Sc4InAl2N7 (space group R-3m) by vdW-DF3-opt1 (remark: doubtful: it includes the strain energy of another functional's geometry) => formation energy -1.59 eV/atom